First-principles data

According to r2SCAN+U, orthorhombic Tl2MoF5 [Pnma] has a largest atomic moment of 1.71 μB, a magnetisation of 0.00 T and a lead of parallel spins over the best other order of -20 meV per magnetic atom. At the r2SCAN+rVV10 level, a (101) slab of orthorhombic La2Sc2O5 [Imma] shows a surface energy of 1.29 J/m². At the DFT-PBEsol level, orthorhombic Ta4Ni9Cu3 [Pmm2] shows a volume of 12.1 Å³ per atom. At the DFT-r2SCAN level, triclinic Ti2Ta3W [P-1] shows a shear modulus of 69 GPa and a Young's modulus of 184 GPa. According to DFT-r2SCAN, B-type Y2O3 has a calculated least direct gap of 4.78 eV. Measurements on Y2O3 (Ia-3) find a band gap of 5.6 eV (approximate value). According to DFT-r2SCAN, a dilute Cu solute in Zr3N [R-3c] has a heat of solution of Cu of 1.28 eV, a heat of solution of Cu at saturation of 1.88 eV, a change of volume by one atom of Cu of 14.0 Å³ and an excess of the heat at saturation over that from the element of 0.60 eV. According to DFT-PBEsol, orthorhombic V5Si [Cmmm] has a net magnetic moment of 0.00 μB per atom. At the r2SCAN, against HSE06's band edges level, Li on Pb's site in Pb5Zr4TiO15 [Cm] shows a defect's acceptor level, above the valence-band top of 0.22 eV and a defect's deepest level, from the nearer band edge of 0.22 eV. At the DD-r2SCANH level, orthorhombic Ca3Ti2O7 [Cmc2_1] shows an excess of the least direct gap over the band gap by DD-r2SCANH of 0.05 eV. At the DFT-r2SCAN level, Ni2TaAl [Fm-3m] shows a density of 10.34 g/cm³, an energy above competing phases of 13 meV/atom, a cohesive energy of 5.69 eV/atom and a states at Fermi level of 0.51 per eV per atom. According to G0W0 with spin-orbit coupling, monoclinic Al5As3Se3 [Cm] has a calculated band gap of 2.65 eV. According to DFT-r2SCAN, the (1-10) surface of SrCaYBiO6 [P-1] has a surface energy of 1.17 J/m². At the r2SCAN+U level, monoclinic Cs2Cu3NiF10 [C2/m] shows a density of 4.67 g/cm³ and an energy above competing phases of 13 meV/atom. According to r2SCAN+rVV10, a (102) slab of tetragonal LiCuIn2Se4 [I-4] has a surface energy of 0.59 J/m². At the RPBE level, a (010) slab of orthorhombic Nd4Ni7In8 [Cmmm] shows an adsorption energy of O by RPBE of -1.01 eV, an adsorption energy of C by RPBE of 3.03 eV and an adsorption energy of C less that of O by RPBE of 4.04 eV. At the DFT-r2SCAN level, the (10-14) surface of ZnHfO3 [R3c] (remark: may be polar) shows a surface energy of 1.81 J/m². According to DFT-r2SCAN, the (100) surface of Ti5O2 [C2/c] has a surface energy of 2.08 J/m². At the DFT-r2SCAN level, a (010) slab of monoclinic LaV3O9 [P2_1/m] shows a surface energy of 0.53 J/m². At the DFT-r2SCAN level, the (107) surface of Zr2Zn [I4/mmm] shows a surface energy of 1.77 J/m². At the r2SCANh level, NiAsO4 [I41md] shows a largest atomic moment of 1.04 μB, a magnetisation of 0.21 T and a lead of parallel spins over the best other order of 37 meV per magnetic atom. At the DFT-r2SCAN level, Be26FeSe27 [F-43m] (remark: the magnetic order is undecided) shows a net magnetic moment of 0.07 μB per atom. According to DFT-r2SCAN, tetragonal Co8Ni [I4/mmm] has a bulk modulus of 205 GPa. According to the study of doping limits (r2SCAN+rVV10, against HSE06's band edges), Sr3(AsO4)2 [R-3m] has a n-type doping limit below the conduction-band bottom of 1.39 eV, a p-type doping limit above the valence-band top of 1.41 eV and a lower doping limit of 1.39 eV. According to DFT-HSE06, orthorhombic CsAcHgTe3 [Cmcm] has a calculated band gap of 1.83 eV.